DFT results

| Compound | System | Functional | Remark | Result |
|---|---|---|---|---|
| BH<sub>3</sub> adsorbed on the α-quartz SiO<sub>2</sub> (0001) surface (9.7 geminal silanols nm⁻²) | coverage 0.70 per nm², intact | r2SCAN+rVV10 | - | E<sub>def</sub>,surf 0.34 eV; deformation energy of the adsorbate 0.58 eV; interaction energy of the deformed adsorbate and surface -1.87 eV; nonlocal correlation contribution to the adsorption energy (dispersion) -0.11 eV; zero-point energy change upon adsorption (ΔZPE) 0.16 eV; maximum harmonic frequency of the adsorbate 2568 1/cm |
| EtOH adsorbed on bare β-Si3N4(0001) | coverage 0.67 per nm², intact | r2SCAN+rVV10 | the surface is metastable, as it has a lower form; at best metastable, as a reacted form is lower in r2SCAN+rVV10 | E<sub>def</sub>,surf 0.08 eV; deformation energy of the adsorbate 0.13 eV; interaction energy of the deformed adsorbate and surface -0.71 eV; nonlocal correlation contribution to the adsorption energy (dispersion) -0.22 eV |
| SiMe3Cl adsorbed on chlorinated rutile TiO2(110), with 2.6 terminal Cl and 2.6 bridging Cl per nm² | coverage 0.87 per nm², intact | r2SCAN+rVV10 | - | E<sub>def</sub>,surf 0.11 eV; deformation energy of the adsorbate 0.06 eV; interaction energy of the deformed adsorbate and surface -0.97 eV; nonlocal correlation contribution to the adsorption energy (dispersion) -0.43 eV |
| AlMe2Cl adsorbed on TiN(111), with a full layer of NH in the places of the next N | coverage 1.08 per nm², intact | r2SCAN+rVV10 | an idealized termination; a bond of the surface opens | E<sub>def</sub>,surf 1.07 eV; deformation energy of the adsorbate 1.21 eV; interaction energy of the deformed adsorbate and surface -3.78 eV; nonlocal correlation contribution to the adsorption energy (dispersion) -0.44 eV |
| Pt(MeCp)Me3 adsorbed on bare α-Al2O3(0001) | coverage 0.73 per nm², intact | r2SCAN+rVV10 | - | E<sub>def</sub>,surf 0.33 eV; deformation energy of the adsorbate 0.11 eV; interaction energy of the deformed adsorbate and surface -1.74 eV; nonlocal correlation contribution to the adsorption energy (dispersion) -0.48 eV |
| HfCp2Cl2 adsorbed on bare α-MoO3(010) | coverage 0.77 per nm², intact | r2SCAN+rVV10 | the gap nearly closes, so it's sensitive to the cell and method | E<sub>def</sub>,surf 0.05 eV; deformation energy of the adsorbate 0.02 eV; interaction energy of the deformed adsorbate and surface -0.64 eV; nonlocal correlation contribution to the adsorption energy (dispersion) -0.48 eV |
| OH adsorbed on NH<sub>2</sub>/NH<sub>3</sub>-terminated AlN(0001), 3 NH<sub>2</sub> and 1 NH<sub>3</sub> per 4 top Al atoms | coverage 1.00 per nm², intact | r2SCAN+rVV10 | the slab has an unscreened polarization field | E<sub>def</sub>,surf 0.32 eV; deformation energy of the adsorbate 0.00 eV; interaction energy of the deformed adsorbate and surface -1.09 eV; nonlocal correlation contribution to the adsorption energy (dispersion) -0.08 eV; zero-point energy change upon adsorption (ΔZPE) 0.09 eV; maximum harmonic frequency of the adsorbate 3794 1/cm |
| pyridine adsorbed on bare RuAl(110) | coverage 1.00 per nm², intact | r2SCAN+rVV10 | - | E<sub>def</sub>,surf 0.58 eV; deformation energy of the adsorbate 1.77 eV; interaction energy of the deformed adsorbate and surface -4.53 eV; nonlocal correlation contribution to the adsorption energy (dispersion) -0.61 eV |